Simulation summary

| formula | case | theory | remark | energy of substitution [eV] |
|---|---|---|---|---|
| β-PbO | Ir incorporated on the Pb sublattice, sublattice concentration 1/16 | HSE06 | doubtful: it includes the strain energy of another functional's geometry | 3.0 |